CuAu-I ordered In$_{0.5}$Ga$_{0.5}$As, (Te$_{As}$ + Be$_{Ga}$) complex, In and Ga in alternate (001) planes (the real alloy is mostly random), charge 0, Cs symmetry, local vibrational mode: the highest of 3, mainly a stretch of As-Be; HSE06 at r2SCAN's lattice; harmonic wavenumber (64-site cell, one k-point): 488 cm-1